Calculated properties

Formula & Symmetry & System & Functional & Remark & Maximum zone-center phonon frequency (no LO-TO splitting) [1/cm] \\
\hline
Sr10N4SeS3 & P1 & - & PET-OMAD-S (machine-learned potential) & without LO-TO splitting & 406 \\
trigonal C$_{6}$H$_{16}$ClN & P31c, no. 159 & external pressure of 0.5 GPa & rVV10 & without LO-TO splitting & 3049 \\